At the PET-OMat-S (machine-learned potential) level, CaCuSb [P63/mmc] shows a heat of formation of -0.66 eV atom⁻¹.
According to PBEsol+D3(BJ), BeHg3Te4 [P-4m2] has a computed E_gap of 0.00 eV.
According to MS2, PdAuAgSn [I-4m2] has a density of states within about 0.2 eV of the Fermi energy of 0.361 states/eV per atom and an average electron speed at the Fermi level of 9.605 10⁵ m/s.
According to DFT-PBEsol, La2Fe2Al2C [C2/m] has a density of states within about 0.2 eV of the Fermi energy of 0.742 states/eV per atom, a shear modulus (VRH average) of 32.52 GPa, a polycrystalline Young's modulus (Hill) of 85.35 GPa, a Poisson's ratio (Voigt–Reuss–Hill average) of 0.312, a longitudinal wave velocity of the polycrystalline aggregate of 4.471 km s⁻¹ and a transverse sound velocity vt of the polycrystalline aggregate of 2.335 km s⁻¹.
According to DFT-PBEsol, CaSb2 [P21/m] has a heat of formation of -0.66 eV atom⁻¹.
According to SevenNet-l3i5 (machine-learned potential), W3Mo [Ama2] has a heat of formation of -0.01 eV atom⁻¹.
As measured, unstrained MgTe (β, wurtzite, P63mc) has a band gap of 3.49 eV (direct). According to hybrid DFT (HSE06), wurtzite MgTe [P63mc] (+1.5% shear, axes [11-20] and [1-100]) has a computed lowest direct band-gap energy E_dir of 3.267 eV.
At the PET-OMAD-S (machine-learned potential) level, CaBe2P2 [P-3m1] (remark: without LO-TO splitting) shows a top zone-centre optical mode of 521 cm^-1.